## hexagonal In2Se [#194], substitutional Pb on the In site, on 1 of 16 sublattice sites
r2SCAN results
density of states within about 0.4 eV of the Fermi level: 0.350 states/eV per atom

## rhombohedral BaCuZnAl [#160], neutral Cu vacancy, supercell of 32 atoms
r²SCAN+D3(BJ) results
density of states within about 0.4 eV of the Fermi level: 0.529 states/eV per atom

## TaW4Ge2Si8 [I4/mmm]
HSE06 results
density of states within about 0.4 eV of the Fermi level: 0.132 states/eV per atom

## triclinic Ge10Si5C [#1], neutral Si vacancy (site 1 of 5), supercell of 32 atoms
GFN1-xTB (tight binding) results
density of states within about 0.4 eV of the Fermi level: 0.219 states/eV per atom

## MgRh2Bi4 [R-3m], Ag substituting for Mg, 1 in 4
HSE06 results
density of states within about 0.4 eV of the Fermi level: 0.458 states/eV per atom

## rhombohedral Ag3CuCo2Sn2 [#166], neutral Cu antisite on the Co site, supercell of 32 atoms
r2SCAN results
density of states within about 0.4 eV of the Fermi level: 0.408 states/eV per atom
spin polarisation near the Fermi level: -35.20 %

## orthorhombic TiAlCoCu2 [#63]
WC results
density of states within about 0.4 eV of the Fermi level: 0.433 states/eV per atom
spin polarisation near the Fermi level: 11.00 %
largest spin moment on one atom: 0.854 μB

## tetragonal NbZn2Ga [#123], neutral Nb antisite on the Ga site, supercell of 32 atoms
r²SCAN+SOC results
density of states within about 0.4 eV of the Fermi level: 0.280 states/eV per atom